Relaxed structures from a DFT study of the aqueous cleavage of the Nb-O bond of NbO(OH)2-ONbO(OH)2 (a cluster model of Nb2O5) by acid hydrolysis with H3O⁺; 3 further explicit waters, hydrolysis

They can include metastable forms and fragments. Learned potentials proposed many of the starting structures.

The products' complex (13 H, 2 Nb and 11 O atoms, charge +1, singlet), relaxed in B3LYP-D4 in a continuum of water:
26
pbc="F F F"
O 0.608 -1.743 3.016
Nb 1.071 -0.822 1.394
O 1.455 1.004 2.832
O 0.533 -1.939 0.175
O 2.974 -1.103 1.377
Nb -1.563 0.451 -2.33
O -2.287 -0.087 -3.801
O -2.484 -0.09 -0.67
O -2.068 2.303 -2.21
O -0.866 0.182 1.366
O 1.48 0.873 0.031
O -0.738 -1.696 -2.167
O 0.379 0.78 -2.353
H 1.369 1.908 2.487
H 0.839 -1.423 3.903
H -2.975 -0.926 -0.62
H -2.63 2.769 -2.849
H 3.569 -0.592 1.95
H -1.51 0.068 0.596
H -0.954 1.09 1.699
H 2.415 1.11 -0.083
H 1.014 1.005 3.698
H -0.263 -1.869 -1.31
H -1.391 -2.407 -2.267
H 1.068 0.845 -0.889
H 0.956 0.31 -2.976

The reactants' complex (13 H, 2 Nb and 11 O atoms, charge +1, singlet), relaxed in B3LYP-D4 in a continuum of water:
26
pbc="F F F"
O 0.203 -3.188 1.298
Nb -0.527 -1.631 1.085
O -2.389 -2.115 0.744
O 0.796 -0.382 1.934
O -0.004 -1.18 -0.729
Nb 0.818 0.019 -1.941
O 0.06 -0.307 -3.466
O 2.572 -0.761 -2.121
O 1.695 1.101 -0.063
O -1.312 -1.535 3.227
O -1.58 0.667 1.084
O -0.758 1.504 -1.337
O 1.642 1.934 -2.792
H -3.143 -1.511 0.819
H 1.525 -0.797 2.42
H 2.909 -1.081 -2.973
H 2.659 1.202 -0.035
H -2.273 -1.591 3.36
H -0.997 -0.8 3.778
H 1.434 0.595 0.764
H -1.193 1.243 1.765
H -2.541 0.722 1.215
H -1.498 1.602 -1.957
H -1.151 1.28 -0.451
H 1.09 2.392 -3.448
H 1.962 2.618 -2.179
